First-principles data

According to PBEsol+D3(BJ), zinc-blende MgSe (F-43m) (+1.5% biaxial strain in the (111) plane) has an E_strained − E_unstrained of 2.722 meV/atom and an average in-plane stress (σxx + σyy)/2 (tensile > 0) of 1.223 GPa.